At the r²SCAN level, monoclinic Si4CGe3 (Cm, no. 8) shows a formation enthalpy of 0.2 eV per atom.
At the LDA level, tetragonal NbSn2 (I4/mcm, no. 140) (remark: doubtful: it includes the strain energy of another functional's geometry) shows a formation enthalpy of -0.1 eV per atom.
At the r²SCAN+D3(BJ)+SOC level, tetragonal Y4Ga2N (I4/mmm, no. 139) (remark: doubtful: it includes the strain energy of another functional's geometry) shows a formation enthalpy of -1.0 eV per atom.
According to HSE, HfZr2N (Immm) (remark: doubtful: it includes the strain energy of another functional's geometry) has a formation enthalpy of -1.0 eV per atom.
At the GGA-PBEsol level, rhombohedral Cr2HfZrN4 (R3m, no. 160) shows a formation enthalpy of -1.2 eV per atom.
According to GGA-PBEsol, hexagonal Ta3W3SiGe2 (P-6, no. 174) has a formation enthalpy of -0.3 eV per atom.
At the LDA level, tetragonal GeTe2 (I-42d, no. 122) shows a formation enthalpy of 0.1 eV per atom.
At the PET-MAD-S 1.6 (machine-learned potential) level, orthorhombic Mg3CuZn2CdSi2 (Amm2, no. 38) shows a formation enthalpy of -0.1 eV per atom.
According to SevenNet-0 (machine-learned potential), β-USi2 (P6/mmm) has a formation enthalpy of -0.4 eV per atom. Experimentally, USi2 (phase not stated) has a formation enthalpy of -129.8 kJ/mol, or -0.4484 eV/atom (298 K).
According to HSE, trigonal Nb5V3C3N5 (P3m1, no. 156) has a formation enthalpy of -0.8 eV per atom.
According to GGA-PBEsol, monoclinic Ti4Si5Ge3 (Cm, no. 8) has a formation enthalpy of -0.6 eV per atom.
According to SG4, monoclinic Zn2SeTe (Cm, no. 8) (remark: doubtful: it includes the strain energy of another functional's geometry) has a formation enthalpy of -0.5 eV per atom.
According to SevenNet-l3i5 (machine-learned potential), Ru6Pt (R-3m) has a formation enthalpy of 0.1 eV per atom.
At the GGA-PBEsol level, orthorhombic Sr2Pd (Pnma, no. 62) shows a formation enthalpy of -0.4 eV per atom.
At the GGA-PBEsol level, KNa2YBrCl5 (P1) shows a formation enthalpy of -2.1 eV per atom.
According to r²SCAN, triclinic Sc2HfZr2Co2 (P1, no. 1) has a formation enthalpy of -0.2 eV per atom.
According to GGA-PBEsol, NaAgGa2Te4 (I-4) has a formation enthalpy of -0.4 eV per atom.
According to GGA-PBEsol, tetragonal HfRuPtSi2 (I-4m2, no. 119) has a formation enthalpy of -0.8 eV per atom.
According to r²SCAN, cubic ScPdNiGa (F-43m, no. 216) has a formation enthalpy of -0.7 eV per atom.
At the r²SCAN+D3(BJ)+SOC level, V2Te3 (C2/m) (remark: doubtful: it includes the strain energy of another functional's geometry) shows a formation enthalpy of -0.4 eV per atom.
At the OFR2 level, orthorhombic Hf2ZrCo4Si4 (Immm, no. 71) (remark: doubtful: it includes the strain energy of another functional's geometry) shows a formation enthalpy of -0.8 eV per atom.
At the LDA level, monoclinic Al2Ga6TeS5Se2 (Cm, no. 8) (remark: doubtful: it includes the strain energy of another functional's geometry) shows a formation enthalpy of -0.7 eV per atom.
According to GGA-PBEsol, rhombohedral MgY2Ni9 (R3m, no. 160) has a formation enthalpy of -0.4 eV per atom.
At the GGA-PBEsol level, orthorhombic Co3Al2B2 (Cmmm, no. 65) shows a formation enthalpy of -0.5 eV per atom.
At the HSE level, BaPdP (I41md) (remark: doubtful: it includes the strain energy of another functional's geometry) shows a formation enthalpy of -1.0 eV per atom.
At the GGA-PBEsol level, monoclinic Lu4As2SbBi (P2/m, no. 10) shows a formation enthalpy of -1.2 eV per atom.
According to GGA-PBEsol, SiCN2 (Pmn21) has a formation enthalpy of -0.1 eV per atom.
At the r²SCAN level, tetragonal Co8Au (I4/mmm, no. 139) shows a formation enthalpy of 0.1 eV per atom.
At the MACE-MPA-0 (machine-learned potential) level, monoclinic Na4LiSbO5 (Cm, no. 8) shows a formation enthalpy of -1.7 eV per atom.
At the r²SCAN+D3(BJ) level, monoclinic V3TeSe5 (Cm, no. 8) shows a formation enthalpy of -0.7 eV per atom.
At the HSE level, orthorhombic Fr6Rb2Cu5Ag3 (Fmmm, no. 69) shows a formation enthalpy of 0.4 eV per atom.
At the HSE level, monoclinic CsRbAg6Te3S (Cm, no. 8) shows a formation enthalpy of -0.5 eV per atom.